{"compound": "SiH2 on clean TiN(100)", "system": "molecularly adsorbed at 0.86 per nm²", "method": "RPBE", "shortest bond from adsorbate Si to surface N [Å]": 1.84}